Calculations on wurtzite AlN with Lu on 16.7% of the cation sites ((0001) film at +3% biaxial strain, one quasi-random Al40Lu8N48 cell, lowest unconstrained path found for polarization reversal in 48 formula units) with r2SCAN+rVV10 (remark: not checked against measurements) yield a ferroelectric switching energy barrier of 61.9 meV per formula unit.
With RPBE, we obtain for the ruthenium–vacancy pair in fcc Au (lowest-energy structure on the migration pathway) (remark: a rival form or path lies close; the same calculation in PBEsol missed its lab check) a minimum principal component of the elastic dipole tensor (positive = expansive) of -9.1 eV, a median of the three elastic dipole tensor eigenvalues (positive when the crystal tends to expand) of -8.9 eV and a highest principal component of the elastic dipole tensor, P_max (positive for expansion of the host) of -8.9 eV.
With r2SCAN meta-GGA, we obtain for Pca2₁ ZrO2 with 3.12% Sc on cation sites and 1.56% F on anion sites (fully relaxed (zero stress), one Zr31ScO63F SQS realization, single ferroelectric domain, Voigt axes 1 ∥ long lattice vector and 3 ∥ P counted from fluorite) (remark: not checked against measurements) a piezoelectric coefficient d33 of -1.7 pm/V, a piezoelectric coefficient d31 of -3.7 pm/V, a piezoelectric coefficient d32 of -2.9 pm/V, a piezoelectric coefficient d15 of -3.8 pm/V, a piezoelectric coefficient d24 of 8.2 pm/V and a clamped-film piezoelectric coefficient d33,f along c of -3.72 pm/V.
Calculations on P42/nmc tetragonal Hf0.5Zr0.5O2, Cr on 12.5% of cation sites, compensating O vacancies on 3.12% of O sites (fully relaxed, single Hf14Zr14Cr4O62 SQS) with DFT (PBEsol) (remark: not checked against measurements; the tetragonal cell is distorted, and is tetragonal only on average) yield a minimum pseudocubic lattice parameter of 5.029 Å, a length of the middle pseudocubic axis of 5.058 Å and a longest cell edge in the pseudocubic setting of 5.122 Å.
With transition-state theory on HSE06-D3(BJ)//r2SCAN+rVV10, we obtain for trimethoxy(phenyl)silane adsorbed on amorphous HfO2 with 6.7 OH/nm² (in-plane cell area 1.19 nm², pressure of the gas 10 Pa) (remark: not checked against measurements; includes a surface proton's move; one patch of a glass that a learned potential made) a log10 of the equilibrium fractional coverage by the intact molecule at 250 °C, ignoring reactions of -0.5.
Calculations on the etch step *Al + *OH + HCl(g) + H2O(g) → *Al-Cl + H2O(g) + H2O(g) (HCl turning OH into H2O, with H2O as the proton's relay) on amorphous Al2O3 with an OH coverage of 7.2 nm⁻² (1.11 nm² slab cell) with ωB97M-V//r2SCAN+rVV10 (remark: not checked against measurements; one patch of a glass that a learned potential made; other bonds change too; the surface is metastable, as it has a lower form) yield a reaction energy from the separated reactants to the separated products of -0.45 eV, a reaction energy before product desorption, relative to the separated reactants of -1.60 eV and an E_des,total (both gaseous products) of 1.16 eV.
With LDA on r2SCAN+rVV10 geometries, we obtain for (001)-oriented polar orthorhombic Hf0.5Zr0.5O2 (space group Pca2_1) between short-circuited (110)-oriented molybdenum electrodes (8-cation-layer ordered-alloy film, bcc-Mo electrodes strained to the film lattice, monodomain, sharp interfaces, P relative to cubic fluorite, topmost cation layer fully substituted with Al, 1/2 O vacancies at the top interface per cation in that layer, P pointing away from the top electrode) (remark: the same calculation in HSE06 missed its lab check) a φ_Bn at the interface where P points from the electrode into the film of 2.33 eV, an electron injection barrier at the electrode to which the polarization points of 1.17 eV, a p-type Schottky barrier with polarisation pointing away from the interface of 1.66 eV and a hole Schottky barrier height with polarization pointing toward the interface of 2.81 eV.
Calculations on the gas-phase reaction TaI3 → TaI2 + I with a collision-limit estimate on ωB97M-V//PBE0-D3(BJ) (remark: not checked against measurements; a ground state's spin is unsure) yield a common logarithm of an upper bound on the high-pressure-limit rate constant in s⁻¹ at 200 °C of -18.7, a common logarithm of an upper bound on the high-pressure-limit rate constant in s⁻¹ at 300 °C of -12.7 and a common logarithm of an upper bound on the high-pressure-limit rate constant in s⁻¹ at 400 °C of -8.5.
Calculations on a chlorine interstitial defect in ZrN (space group No. 225) (most stable site, Cl takes a site of N and pushes that atom out, Cl next to 4 N and 6 Zr, host N displaced off the lattice sites) with r2SCAN meta-GGA yield a shortest chlorine-nitrogen distance of 2.34 Å, a shortest chlorine-zirconium distance of 2.41 Å and a Cl–vacancy distance (vacancy on the nearest ideal N site) of 0.37 Å.
Calculations on the aqueous cleavage of the Ge-Si bond of GeH2(SiH3)-SiH3 (a cluster model of SiGe) by HF2⁻ with NH4⁺ (3 further explicit waters, etchant at 1 mol/L, its parts already together, direct path with no adduct) with ωB97M-V/C-PCM//B3LYP-D4 (remark: this method missed its lab check; ωB97M-V's barriers for Ge and SiGe are far above those from measured etch rates) yield an overall free-energy barrier ΔG‡ (25 °C, largest climb from the reactants or any earlier minimum) of 171.2 kJ mol⁻¹ and a common logarithm of the transition-state theory (TST) rate per bond per second with 1 molar pre-associated etchant at 25 °C of -17.2.
With r2SCAN meta-GGA, we obtain for a hydrogen substitutional on nitrogen in α-Si3N4 (lattice site of multiplicity 2 and Wyckoff letter a, bonded to 3 Si, bond lengths averaging 1.73 Å) a net atomic charge of H from Bader analysis, defect charge state +2 of -0.67 e, a net atomic charge of H from Bader analysis, defect charge state 0 of -0.78 e, a net atomic charge of H from Bader analysis, defect charge state -1 of -0.82 e, a net atomic charge of H from Bader analysis, defect charge state -2 of -0.77 e and a net atomic charge of H from Bader analysis, defect charge state -4 of -0.76 e.
Calculations on a carbon substitutional on silicon complexed with a copper interstitial defect in α-quartz SiO2 (charge +2, spin 1/2, about C1 symmetry, nucleus: Cu with 3 O at 1.80 to 2.14 Å and 1 Si at 2.61 Å, part of the defect and with the most spin) with HSE06 hybrid DFT (remark: transition-metal guests' couplings missed their lab check; much of the isotropic part may be the PAW potential's error; the orbital term is left out, and may be large) yield an isotropic hyperfine coupling constant a_iso for ⁶³Cu of 520 MHz.
With r2SCAN meta-GGA, we obtain for a Zn atom (bonded to 4 O; 2.52 Å from the defect) at interstitial H (charge -1; as a hydroxyl; nearest metals Ga at 2.5 Å, Zn at 2.5 Å, In at 2.7 Å, Zn at 3.0 Å and In at 3.1 Å) in low-density non-crystalline InGaZnO4 (mass density 5.24 g/cm³) (remark: not checked against measurements; a learned potential made the glass; it may ionize in a larger cell; metals trap two of the electrons, and in HSE06 such forms are almost never as stable as charge +1; includes a lasting rearrangement of the glass; without the cell's charged background, about 0.2 eV higher per unit of positive charge; with the core hole its sign may differ) a Zn 1s binding energy shift without final-state effects, relative to the Zn average in the defect-free film of -0.19 eV and an initial-state chemical shift of the Zn 1s XPS binding energy from the same atom's defect-free value of -0.24 eV.
Calculations on the reaction Zn-O + H2O → Zn-OH + H-O of one molecule with one Zn-O bond in non-crystalline Zn2SiO4 (at one 2.09 Å bond picked for a low product, with the attacked Zn bonded to 4 O, and the leaving O to 1 Si and 2 Zn at angles of 97° and 137° to the bond) with r2SCAN+rVV10 (remark: this method missed its lab check on reaction energies; a learned potential made the glass; other bonds change too; the search is unsure in glasses with a metal; includes a settling of the glass itself) yield a reaction energy ΔE referenced to the isolated molecule and the bare glass, negative if favorable of -1.61 eV.
With r2SCAN+rVV10, we obtain for a Nb adatom on W(110) (unreacted adsorbed state) (remark: this method missed its lab check) an adatom adsorption energy vs. free atom, sign chosen so that positive means bound of 6.33 eV.
Calculations on an O2 molecule at an interstitial site in amorphous InGaZnO with an In:Ga:Zn ratio of 10:1:1 with HSE06 (relaxed in HSE06) (remark: a learned potential made the glass; not checked against measurements, and a related check on crystals missed) yield a site-to-site standard deviation of the 0/-2 thermodynamic transition level (sites beside voids) of 0.17 eV and a site-to-site standard deviation of the -1/-2 thermodynamic transition level (sites beside voids) of 0.30 eV.
With ωB97M-V without VV10//ωB97X-D3(BJ), we obtain for gaseous IrCp(chd) (name: (1,3-cyclohexadiene)(cyclopentadienyl)iridium) (remark: not checked against measurements) an α_iso (static, electronic) of 22.4 Å3.
Calculations on the aqueous Ga(OH)2(H2O)-PH2 + HF reaction (Ga–P cleavage, GaP cluster model) (with 3 extra explicit water molecules and 1 M etchant, route where the new group first attaches to the metal) with ωB97M-V/SMD//B3LYP-D4 (remark: this method missed its lab check; includes the metal's uptake of water; the metal may hold too few waters) yield a reactant complex (RC) electronic energy relative to infinitely separated reactants of -66.5 kJ mol⁻¹, an electronic energy of the first transition state relative to the separated reactants (Ga-F forms, Ga-O breaks and 3 H transfers) of -37.1 kJ/mol, a relative electronic energy of IM1 with the bond uncleaved and a new non-water group on the metal center (separated reactants as zero) of -92.4 kJ mol⁻¹, an E_el(TS2, H transfer) − E_el(separated reactants) of -13.2 kJ mol⁻¹, a ΔE_el of INT2 vs. separated reactants (scissile bond intact, new non-aqua ligand on the metal) of -70.2 kJ mol⁻¹ and a ΔE_el of the Ga–P bond-breaking transition state TS3 vs. separated reactants of -71.9 kJ mol⁻¹.
Calculations on the elementary step cyclo[CCHCHCHCHCH]_ads → CHCHCHCHCHC_ads at the N/Ti-terminated TiN(100) surface with optB88-vdW//rev-vdW-DF2 (remark: the same calculation in rev-vdW-DF2 missed its lab check) yield an energy barrier for the surface reaction from the adsorbed initial state of 2.22 eV.
With transition-state theory on ωB97M-V//r2SCAN+rVV10, we obtain for the reaction N-H* + Ge2H6 → N-GeH3* + GeH4 on amorphous Si2N2O (1.7 NH2/nm², 3.4 OH/nm², 3.4 NH/nm²) (in-plane cell area 1.18 nm², pressure of the gas 10 Pa) (remark: r2SCAN+rVV10 missed its lab check on sticking probabilities; a higher saddle may lie on the way; an approximate top, which may be no true saddle; its edge-sharing tetrahedra may be unusually reactive; one patch of a glass that a learned potential made; the slab has a lower form; with estimated vibrations) a log10 of the net turnover frequency in s⁻¹ at 150 °C, neglecting competing reactions of -15.3, a log10 of the net turnover frequency in s⁻¹ at 250 °C, neglecting competing reactions of -12.4, a log10 of the net turnover frequency in s⁻¹ at 350 °C, neglecting competing reactions of -10.4 and a log10 of the net turnover frequency in s⁻¹ at 450 °C, neglecting competing reactions of -8.9.
Calculations on the reaction H(g) + Cl* → HCl(g) (abstraction by a radical) at a surface Ge atom on Cl-terminated Ge(001)-(2×1) (in-plane supercell area 2.56 nm²) with HSE06-D3(BJ)//r2SCAN+rVV10 with a ωB97M-V cluster correction (remark: r2SCAN+rVV10 missed its lab check on barriers) yield a surface reaction barrier from the adsorbed reactant, E_act of 0.24 eV, a transition state energy with respect to the isolated reactants of 0.25 eV, a reverse barrier from the adsorbed products of 1.44 eV and an overall energy barrier including desorption (largest rise from any state to a later one) of 0.26 eV.
Calculations on the reaction Zr(acac)* + F* + Sn(acac)2(g) → Zr(acac)2* + SnF(acac)(g) at a top Zr atom (originally bonded to 6 F) on non-crystalline ZrF4 (1.39 nm² slab cell) with HSE06-D3(BJ)//r2SCAN+rVV10 (remark: not checked against measurements; a state may be metastable; crowded by its periodic images; one site of one small amorphous model) yield a ligand-uptake reaction energy of -0.73 eV.
With r2SCAN+rVV10, we obtain for the reaction As (second layer) + Ge (top layer) → As (top layer) + Ge (second layer) (direct exchange between the top two layers; the two bonded atoms swap places directly, with no adatom or vacancy to help) on clean Si(001)-(2×1) with its surface layer replaced by Ge (in-plane supercell area 2.36 nm²) (remark: not checked against measurements) a Δ_rE of -0.53 eV.
With ωB97M-V/SMD//B3LYP-D4, we obtain for the aqueous cleavage of the Si-Si bond of SiH3-SiH3 (a cluster model of silicon) by NH3 (3 further explicit waters, etchant at 1 mol/L, direct path with no adduct) (remark: this method missed its lab check; no saddle was found, so a constrained structure stands in for it) an electronic energy of the first transition state relative to the separated reactants (Si-N forms and Si-Si breaks) of 103.5 kJ/mol.